Formula; Symmetry; Functional; Theoretical band gap E_g [eV]
BaPd₄As₆; No. 15; HSE06; 0.15
Rb₂KPuO₅; No. 71; HSE06; 3.21